Task: estimate the PBE result for wurtzite AlN (P63mc).
Answer: ε(0) 8.7
Experimentally, it has a static permittivity of 8.8 (wurtzite).